Simulation summary

When HfNb2VO8 [No. 65] is calculated with mBEEF, the density of states within about 0.4 eV of the Fermi energy is 0.163 states/eV per atom, the spin polarization near the Fermi level is 96.67 % and the max. atomic spin moment m_s is 1.966 μ_B.

We ran LDA on Zn substituting for In in LaScIn [P4/nmm] (1 in 8) and found that its density of states within about 0.4 eV of the Fermi energy is 1.196 states/eV per atom.